Simulation summary

| formula | case | method | remark | shortest Ti–O bond length [Å] | longest Ti–O bond [Å] | interatomic distance of the Ti-F bond (substrate to adsorbate) [Å] |
|---|---|---|---|---|---|---|
| pristine anatase TiO₂(101) | surface Ti atom (bonded to 5 O, and to F of the adsorbate; 0.7 Å below the adsorbate-free surface's top heavy atom; one of 2 alike) beside intact adsorbed MoF6, 0.86 nm⁻² coverage | r2SCAN+rVV10 | at best metastable, as a reacted form is lower | 1.82 | 2.11 | 2.06 |